Computed values

| formula | case | theory | remark | reaction threshold energy from thermochemistry at 0 K [eV] |
|---|---|---|---|---|
| dissociative electron ionisation of isolated Te(SiH3) (products: Te⁺, SiH3, 2 e⁻) | - | B2GP-PLYP-D3(BJ)//ωB97X-D3(BJ) | not checked against measurements | 11.53 |
| gas-phase dissociative electron attachment e⁻ + AsH2(NEt2) → AsH(NEt2)⁻ + H | - | ωB97M-V//ωB97X-D3(BJ) | not checked against measurements | 1.85 |
| the gas-phase dissociative electron attachment e⁻ + Nb(O)H3 → Nb(O)H2⁻ + H | - | r2SCAN-D4//ωB97X-D3(BJ) | not checked against measurements | 1.43 |
| the gas-phase dissociative electron attachment e⁻ + V(OH)4 → V(OH)3⁻ + OH | - | ωB97M-V//ωB97X-D3(BJ) | not checked against measurements | 2.90 |
| gas-phase dissociative ionization e⁻ + InH3(NCMe) → InH2(NCMe)⁺ + H + 2 e⁻ | NCMe: acetonitrile | PBE0-D3(BJ)//ωB97X-D3(BJ) | not checked against measurements | 8.35 |
| dissociative electron ionisation of an isolated IrHF2 molecule giving neutral IrHF, F⁺ and 2 outgoing electrons | - | r2SCAN-D4//ωB97X-D3(BJ) | not checked against measurements; a ground state's spin is unsure | 22.58 |
| gas-phase reaction e + Mo(CO)5(OH2) → CO⁺ + Mo(CO)4(OH2) + 2e | - | B2GP-PLYP-D3(BJ)//ωB97X-D3(BJ) | not checked against measurements | 15.54 |
| the gas-phase dissociative ionization e⁻ + AlMe2(StBu) → AlMe2 + StBu⁺ (rearranged) + 2 e⁻ | - | B2GP-PLYP-D3(BJ)//ωB97X-D3(BJ) | not checked against measurements | 10.30 |
| the gas-phase dissociative electron attachment e⁻ + MoCl3(PMe3)2 → MoCl2(PMe3)2 + Cl⁻ | - | PBE0-D3(BJ)//ωB97X-D3(BJ) | not checked against measurements; a ground state's spin is unsure | 0.13 |
| gas-phase ion-pair formation e⁻ + C2F5CH=CH2 → CH2CHCF2⁺ + CF3⁻ + e⁻ | parent molecule: 3,3,4,4,4-pentafluoro-1-butene | PBE0-D3(BJ)//ωB97X-D3(BJ) | not checked against measurements | 9.53 |
| gas-phase dissociative electron attachment e⁻ + InMe2Et → InMe2⁻ + C2H5 | - | B2GP-PLYP-D3(BJ)//ωB97X-D3(BJ) | not checked against measurements | 1.18 |
| gas-phase DEA pathway from B(SiCl3)Cl2 to the fragment anion SiCl3⁻ and its neutral counterpart BCl2 | - | r2SCAN-D4//ωB97X-D3(BJ) | not checked against measurements | 0.71 |
| electron-impact cracking of SiF(NH2)3 gas to Si(NH2)3⁺ + F + 2e⁻ | - | CCSD(T)//ωB97X-D3(BJ) | not checked against measurements | 12.44 |
| the gas-phase dissociative ionization e⁻ + HNEtMe → C2H5 + NHMe⁺ (rearranged) + 2 e⁻ | parent molecule: ethylmethylamine | CCSD(T)//ωB97X-D3(BJ) | - | 9.41 |
| electron-impact cracking of IrCl2(NH2) gas to IrCl(NH2)⁺ + Cl + 2e⁻ | - | r2SCAN-D4//ωB97X-D3(BJ) | not checked against measurements | 11.90 |
| the gas-phase dissociative ionization e⁻ + TiMe3 → TiMe2 + CH3⁺ + 2 e⁻ | - | CCSD(T)//ωB97X-D3(BJ) | not checked against measurements | 12.68 |